Calculated properties

crystal, space group, case, functional, remark, E_surf [J m-2]
15R-zinc sulfide, -, (112̄0) surface plane, r²SCAN, -, 0.5
Mn₆Fe₇, P1̄, (100) surface plane, r²SCAN, -, 2.0
Mg₈In₇WF₄₀, C2, (311̄) surface plane, r²SCAN, may be polar, 0.6
hexagonal zirconium monoxide, -, (101̄1) surface plane, GGA-PBEsol, -, 1.7
ZrCrSi, Pnma, (110) surface plane, r²SCAN, -, 2.2
La₅Ge₂C₂, Pnma, (120) surface plane, r2SCAN+rVV10, perhaps lowered by a distortion, 1.0
Lu₁₁Y₁₂HfO₂₆(O₂)₁₁, P1, (001) surface plane, r²SCAN, -, 1.1
Ag2InAlO4, P-3m1, (11-20) surface, r²SCAN, -, 0.8
ordered Hf₀.₇₅Ti₀.₂₅O₂, I4̄2m, (001) surface plane, r²SCAN, -, 1.3
SmNi₂Sb₂, P4/nmm, "(112) surface plane, spin-paired calculation", r²SCAN, -, 0.9
Pd₂Cu₁₃, P1̄, (12̄1) surface plane, r²SCAN, -, 1.5
Hf₄ON, P2₁/c, (100) surface plane, r²SCAN, -, 1.8
MgFe₂O₄ (magnesium ferrite), Fd3̄m, (100) surface plane, r²SCAN, may be polar, 1.2
Ta₅Ge₃B, P6₃/mcm, (112̄0) surface plane, r2SCAN+rVV10, -, 2.4
Ra12CaAu7, R-3, (02-21) surface, r²SCAN, -, 0.4
Th3P4-type La₃Te₄, -, (310) surface plane, r2SCAN+rVV10, -, 0.7